Computed values

According to MACE-MPA-0 (machine-learned potential), plutonium dodecaboride (PuB₁₂) (Fm3̄m, cubic) (+1% axial strain in the [001] direction) has an E(ε) − E(0) of 0.542 meV/atom and a σ (uniaxial, tension positive) of 2.228 GPa. According to r²SCAN, AgHfZn₆ (P4/mmm, tetragonal) has a theoretical density of 9.150 g/cc, a mean nearest-neighbour (NN) spacing of 2.719 Å, an a-axis lattice constant of 4.151 Å, a cell parameter along the c axis of 7.146 Å and an average Hf-site bond length (12 nearest neighbors) of 2.831 Å.